Calculated properties

When a surface Si atom (bonded to 3 Si, and to Sb of the adsorbate; level with the adsorbate-free surface's top heavy atom) beside the adsorbed product of the step Si-H* + Sb(NMe2)3 → Si-Sb(NMe2)2* + HNMe2 on 2×1-reconstructed Si(100) slab with both atoms of every dimer singly H-terminated (adsorbed at a surface density of 0.85 × 10¹⁴ per cm²) is calculated with r²SCAN+rVV10 (remark: the product may have lower forms), the lower end of the Si–Si bond-length range is 2.36 Å, the max. Si-Si bond distance is 2.42 Å and the r(Si_surf–Sb_ads) is 2.61 Å.
When the transition state for diffusion of O into the Si/Ti-terminated Ti5Si3(0001) surface (the most weakly bound atom of an adsorbed layer of 10.4 O atoms/nm² (5 per cell), with the others left on the surface, between its most stable site on the surface and that up to 2.15 Å deep) is calculated with rev-vdW-DF2 (remark: the saddle leads to a state with another adatom moved), the height of O relative to the top atomic plane of the clean surface is -0.08 Å, the r(O–nearest Si) is 1.71 Å, the r(O–nearest Ti) is 1.88 Å, the shortest distance from this oxygen atom to another oxygen atom of the layer is 2.35 Å and the q_Bader(O) is -1.39 e.
We ran r²SCAN+rVV10//rev-vdW-DF2 on the reaction Ir(C2H4)2(Cp)* → Ir(C2H4)2* + (Cp)* on Ir(211) precovered with 5.5 H per nm² (in-plane cell area 1.82 nm²) (remark: the same calculation in rev-vdW-DF2 missed its lab check on clean surfaces' barriers; the barrier may be far too high, as the path may not begin at the reactant's lowest pose; the clean surface was searched harder than the layer) and found that its change in transition-state energy from the clean surface, with both energies relative to the gas is 3.24 eV.
We ran RPBE//r²SCAN+rVV10 on the etch step (*Ge)2GeF2 + HCl(g) → (*Ge)GeClF2 + *GeH (HCl breaking the Ge-Ge back bond; once the site has reacted with 1 F2) on Ge(100)-(2×1), with one F on each dimer atom (1.28 nm² cell) (remark: r2SCAN+rVV10 missed its lab check on barriers) and found that its activation energy Ea with respect to the adsorbed reactant state is 1.52 eV, its E(TS) − E(separated reactants) is 1.81 eV, its Ea (reverse) is 1.32 eV and its effective activation energy Ea,eff (greatest rise from any state to any later state) is 1.81 eV.
We ran PBEsol on rescaled r²SCAN geometries on O trapped at a vacancy of Si in ZrSi2 [Cmcm] (the lowest of the inequivalent Si sites, O next to 1 Si and 2 Zr, including the vacancy's formation, O taken from O2 gas, removed Si referred to the pure element) (remark: not checked against measurements) and found that its solution energy without ZPE correction is -1.13 eV and its solution energy with zero-point vibrational energy (ZPVE) evaluated at the r2SCAN level is -1.10 eV.
When an In atom (neighbours O at 2.10, 2.13, 2.17, 2.21, 2.24 and 2.53 Å; nearest metal Ga at 3.02 Å; 5.0 Å from the defect) at an O vacancy with one H 3.4 Å away (charge 0; as H on metal; the missing O was bonded to 2 In and 2 Ga; the metals nearest to the vacant site are Ga at 1.9 Å, In at 2.0 Å, Zn at 2.2 Å, Ga at 2.9 Å and Zn at 3.7 Å) in non-crystalline In–Ga–Zn oxide with [In]:[Ga]:[Zn] = 3:2:1 is calculated with r²SCAN (remark: not checked against measurements; a learned potential made the glass; this method's Ga and In couplings were 30 to 70% too small in two measured radicals; the isotropic part lacks core polarization; this form is never the stable one in HSE06), the isotropic ¹¹⁵In HFCC is 93.9 MHz, the smallest-magnitude principal value of the ¹¹⁵In hyperfine tensor is 92.3 MHz, the second-strongest principal hyperfine coupling to the indium-115 nucleus is 92.5 MHz and the ¹¹⁵In hyperfine coupling tensor principal component (largest in magnitude) is 96.9 MHz.
We ran HSE on a pair made of Ga incorporated on the Si sublattice and K at an interstitial site in alpha-quartz silicon(IV) oxide [P3₂21] (charge +1, spin 1/2, about C1 symmetry, nucleus: Si with 4 O at 1.59 to 1.69 Å, 1.69 Å from the atom with the most spin) (remark: HSE06, which gave the structure, may spread the hole too far) and found that its spin density integrated over the atom's Voronoi cell is -0.008 electrons, its Ns↑ − Ns↓ in the atom's PAW sphere is -0.003 electrons, its PAW-sphere p spin population of the atom is -0.007 electrons and its d-projected spin magnetization within the atom's PAW sphere is -0.001 electrons.
We ran r²SCAN on Co incorporated on the La sublattice in hexagonal lanthanum sesquioxide (overall spin moment 6 μB when the defect charge is +2, 5 μB when it is +1) (remark: the same atoms are lower as another defect; the spin is unsure; one charge would lose its carrier to a band; the host also self-traps holes; from an extrapolated curve; such barriers missed their lab check, and real ones can be far lower) and found that its classical barrier for hole capture at charge state +1 (configuration-coordinate diagram) is 0.20 eV and its activation barrier for capture of a hole at charge +1, Marcus model is 0.21 eV.
We ran optB86b-vdW on r²SCAN geometries on vacancy-mediated Pt diffusion in Al₃Ru₂ [I4/mmm] (occupying the Ru lattice site, associated with a missing Ru atom) (remark: not checked against measurements; an upper bound; activation energies built on it missed their lab check) and found that its Em in the (001) plane is 3.25 eV, its upper-bound activation energy for migration in three dimensions is 6.57 eV and its highest saddle-point energy for solute jumps, relative to the most stable solute–vacancy pair is 2.92 eV.
We ran RPBE//r²SCAN+rVV10 on the reaction O-H* + W(NtBu)2(NMe2)2 → O-W(NtBu)2(NMe2)* + HNMe2 (first ligand exchange) on amorphous InGaZnO₄ with 6.9 × 10¹⁴ OH groups/cm² (in-plane supercell area of 1.16 nm²) (remark: not checked against measurements; one patch of a glass that a learned potential made) and found that its pre-reaction adsorption energy (negative = energetically favorable) is 1.71 eV, its final-state energy with the by-product desorbed, referenced to the isolated reactants is 0.20 eV, its E(separated products) − E(separated reactants) at the best site found is 0.37 eV, its pre-desorption reaction energy E_rxn (vs. separated reactants) is 0.31 eV and its energy of desorption of the volatile reaction product is -0.11 eV.
When the Cu_Rh-O_i pair in elemental rhodium [Fm3̄m] (108 atoms in the defect-free supercell) is calculated with r²SCAN, the distance between the copper and oxygen atoms in the most energetically favorable arrangement found is 1.84 Å.
We ran harmonic transition-state theory on r²SCAN+rVV10//rev-vdW-DF2 on the reaction Ru(CH3NC(CH3)NCH2)(Me-amd)* → Ru(Me-amd)* + CH3NC(CH3)NCH2* on Al/Ru-terminated RuAl(110) (Me-amd: N,N'-dimethylacetamidinate) (remark: the same calculation in rev-vdW-DF2 missed its lab check on barriers; the barrier may be too low, as DFT didn't follow the whole path; the barrier may be far too high, as the path may not begin at the reactant's lowest pose; the slab's lower magnetic state isn't used) and found that its 200 °C forward rate constant, log10(k/s⁻¹) is -4.8, its 300 °C forward rate constant, log10(k/s⁻¹) is -1.5, its 400 °C forward rate constant, log10(k/s⁻¹) is 0.8 and its log10 of the reverse rate constant in s⁻¹ at 300 °C, per site at unit coverages is -2.8.
We ran r²SCAN+rVV10 + SOC on (Ni_MoV_S) pair in suspended monolayer 2H-MoS₂ (remark: such values missed their lab check) and found that its (1+/0) defect level above the top of the valence band is 0.14 eV, its (1+/0) defect level below the bottom of the conduction band is 1.58 eV, its vacuum-aligned ε(+1/0) is -5.98 eV, its (0/1−) defect level above the top of the valence band is 1.34 eV, its (0/1−) defect level below the bottom of the conduction band is 0.39 eV and its vacuum-aligned ε(0/-1) is -4.78 eV.
When Sb at the Mo(001)/TiN(001) coincidence interface (solute coverage 1 atom per 0.79 nm², 8:9 coincidence cell, 45° rotation, TiN strained -0.7% and -0.7%) is calculated with RPBE (remark: the same calculation in r2SCAN missed its lab check; an idealized interface, with no sites tried inside the TiN), the Rice-Wang change in work of separation per solute atom, solute on the Mo fracture surface (negative if embrittling) is -2.11 eV.
When a pair made of Ta incorporated on the Hf sublattice and H at an interstitial site in hafnium(IV) oxide [Pca2₁] (charge -1, spin 1/2, about C1 symmetry, nucleus: Hf with 7 O at 2.06 to 2.25 Å, 3.67 Å from the atom with the most spin) is calculated with HSE (remark: hardly checked against measurements for such a metal; the electron may be partly the host's own; the isotropic part lacks core polarization), the Hf-177 isotropic HFCC is 5.38 MHz and the ¹⁷⁷Hf dipolar HFC A_dip (A∥ = A_iso + 2A_dip) is 0.38 MHz.
We ran r²SCAN on r²SCAN+rVV10 geometries on a surface O atom (bonded to 2 Ti, and to Al of the adsorbate; level with the adsorbate-free surface's top heavy atom) beside intact adsorbed AlEt3 on bare TiO₂ anatase (101) surface (adsorbed at a surface density of 0.86 × 10¹⁴ per cm²) (remark: at best metastable, as a reacted form is lower) and found that its Bader effective charge of oxygen in the ground state is -1.30 e and its net Bader charge of the core-ionized oxygen atom, core-hole charge included is -0.82 e.
When near-interfacial H_i defect in an a-HfO₂/a-SiO₂ stack (host a-HfO₂, depth from interface 1: 0.8 Å, bonded neighbors: 1 O at q = +1, 2 Hf at q = -1, Fermi level: VBM of a-HfO₂, reservoir: H₂ molecules) is calculated with r²SCAN (remark: one site in one model; the H stays a proton, with its electrons on the stack's own atoms; not checked against measurements), the E^f (q = 0) is 1.91 eV.
We ran r²SCAN on a pair made of O incorporated on the C sublattice and H at an interstitial site in 4H-carborundum (4H polytype, charge -1, on the C site with 4 Si at 1.89 Å, atom: O with 2 Si at 1.63 to 1.70 Å, part of the defect) and found that its ground-state partial charge on oxygen from Bader analysis is -1.66 e.
We ran r²SCAN on O-site N with added H close to the a-HfO₂/a-InGaZn₄O₇ interface (d_int = 0.5 Å (in a-InGaZn₄O₇, from interface #1)) (remark: one site in one model; the defect moves or rebonds away from this site; its depth differs with its charge; the passivant doesn't stay bonded at the defect; includes a wider rearrangement of the stack; not checked against measurements) and found that its EB, positive when bound, relative to interstitial H 5.8 Å deep in amorphous InGaZn₄O₇, EF = E_VBM of amorphous InGaZn₄O₇ is -0.21 eV.
When Mn on Ga's site next to a vacancy of Ga in wurtzite GaN [P63mc] (charge -3, spin 2, about Cs symmetry, nucleus: Ga with 4 N at 1.87 to 1.97 Å, 3.14 Å from the atom with the most spin, mean of 2 alike) is calculated with r²SCAN on HSE06 geometries (remark: may be spin-contaminated), the ⁶⁹Ga quadrupole coupling constant is -21.6 MHz and the spin density integrated over the atom's Voronoi cell is 0.019 electrons.
We ran PBEsol on rescaled r²SCAN geometries on decohesion between adjacent (101̄1) planes in aluminium nitride [P6₃mc] (wurtzite, cleaved between planes 0.39 Å apart, Al-terminated on both faces) (remark: not checked against measurements) and found that its critical stress σc for rigid cleavage, estimated at the r²SCAN peak-stress opening is 52.9 GPa.
When an O atom (bonded to 4 Zn; 3.80 Å from the defect) at interstitial H (charge +1; as a hydroxyl; nearest metals Zn at 2.4 Å, Zn at 2.4 Å, Zn at 2.5 Å, In at 2.7 Å and Zn at 2.7 Å) in amorphous In-Zn-O with In:Zn = 1:5 is calculated with LAK on r²SCAN geometries (remark: such values missed their lab check; a learned potential made the glass; the sign means little, as η is near 1), the NQCC C_Q for ¹⁷O is -1.18 MHz.
We ran HISS on a Si dangling bond (backed by two Si and one Ge, a centre of the Pb family) near the interface of SiO₂ on fully strained Si₀.₅Ge₀.₅(001) (a∥ = a_Si) (0.9 Å into the Si0.5Ge0.5 from interface 1, total charge 0, reaction: Si• + NH3 → Si-NH2 + H) (remark: one path at one site in one model; the bonds that change differ from those named; the released atom ends up bonded, not free; may include a change elsewhere in the stack; the products have a lower arrangement; not checked against measurements) and found that its energy change from the isolated neutral dangling bond and gaseous NH₃ to the final state is 0.09 eV.
We ran r²SCAN+rVV10 on an O vacancy near the a-Al₂O₃/monolayer-WSe₂ interface (3-coordinate site (bonded to Al) in a-Al₂O₃, 2.1 Å away from interface 1, electron chemical potential at the single-layer WSe₂ VBM, O₂ molecules as reservoir) (remark: one site in one model; not converged with the cell's size; a lower structure may be missing; not checked against measurements) and found that its E^f (q = +2) is 3.35 eV.
When the band of the symmetric Mo-C stretch of CH2 bonded to C and two Mo (mixed with the skeletal bend at CH2 bonded to C and three Mo; one mode per cell) at the reacting site after the step Et* → CH2=CH2* + H* (earlier: Et is adsorbed alone) on Mo(110) (clean) (in-plane cell area of 1.1 nm²) is calculated with rev-vdW-DF2 (remark: the product may have lower forms), the mean bond length ⟨r⟩ of the stretching bonds is 2.213 Å.
When the fifth transition state in the aqueous cleavage of the Si-N bond of Si(NH2)2(OH)-NH2 (a cluster model of silicon nitride) by H3PO4 with H3O⁺ (3 further explicit waters, etchant at 1 mol/L, its parts already together, associative path; at this point: Si-N breaks) is calculated with B3LYP-D4/C-PCM, the interatomic distance r(Si-N) for the bond to the departing group is 2.859 Å and the imaginary-mode frequency νi (magnitude) is 152 cm⁻¹.
When Ta incorporated on the Al sublattice in zinc-blende aluminum monophosphide (+2 charge state, excluding phonon scattering by free carriers) is calculated with PBEsol (partly with r²SCAN force constants) + T-matrix and Boltzmann transport (remark: the same calculation in r2SCAN missed its lab check on dopants that give free carriers; the defect's scattering is probably a little low; from a small supercell, whose images affect the defect strongly), the κph (T = 300 K, n_def = 1 × 10¹⁷ cm⁻³) is 81.6 W/(m K), the phonon heat conductivity for 1 × 10¹⁸ defects per cubic centimetre at 300 K is 75.4 W/(m K), the κ_lat(300 K) at a defect concentration of 1×10¹⁹ cm⁻³ is 56.6 W/(m K), the κph (T = 300 K, N_def = 1 × 10²⁰ cm⁻³) is 27.3 W/(m K) and the 300 K lattice thermal conductivity at a defect density of 1E21 cm-3 is 8.17 W/(m K).
When a pair made of Zn incorporated on the Sn sublattice and H at an interstitial site in rutile tin(IV) oxide (most stable geometry for each charge state) is calculated with HSE (remark: not checked against measurements), the (0/1−) defect level above the top of the valence band is 0.98 eV, the rate of change with pressure of ET − EV for the (0/-1) level is -4 meV/GPa and the pressure coefficient of EC − ε(0/-1) is 59 meV/GPa.
We ran GGA-PBEsol on a single Mg adatom at a close-packed step of Au(100) (remark: the same calculation in r2SCAN+rVV10 missed its lab check on metal adatoms) and found that its adatom binding energy at the foot of the step, relative to the free atom (negative if bound) is -3.034 eV.
When an O atom (bonded to 1 In, 1 Ga and 2 Zn; 3.50 Å from the defect) at two interstitial H from a split H2 (charge 0; as one H on metal and a hydroxyl; the metals nearest to either H are Zn at 1.7 Å, Zn at 1.8 Å, Zn at 2.2 Å, In at 2.6 Å and In at 2.8 Å) in amorphous In-Ga-Zn oxide (In:Ga:Zn = 2:1:3) is calculated with HSE06 on r²SCAN geometries (remark: such values missed their lab check; a learned potential made the glass; the sign means little, as η is near 1), the NQCC C_Q for ¹⁷O is -2.12 MHz.
We ran harmonic transition-state theory on r²SCAN+rVV10//rev-vdW-DF2 on the elementary step Si(CH₃)₃* → Si(CH₃)₂* + CH₃* over Al/Cu-terminated η2-CuAl(001) with lattice axes ordered b < c < a (remark: the same calculation in rev-vdW-DF2 missed its lab check on barriers) and found that its 200 °C forward rate constant, log10(k/s⁻¹) is 4.3, its 300 °C forward rate constant, log10(k/s⁻¹) is 5.8, its 400 °C forward rate constant, log10(k/s⁻¹) is 6.8 and its log10 of the reverse rate constant in s⁻¹ at 300 °C, per site at unit coverages is 6.0.
When a Zn atom (bonded to 4 O at 1.91 to 2.00 Å) in non-crystalline In–Ga–Zn oxide with [In]:[Ga]:[Zn] = 2:1:2 (non-defective cell, melt-quench realization 7) is calculated with r²SCAN (remark: such values missed their lab check; a learned potential made the glass), the ⁶⁷Zn quadrupole coupling C_Q (eQV_zz/h) is 10.2 MHz and the asymmetry parameter η of the electric field gradient tensor is 0.65.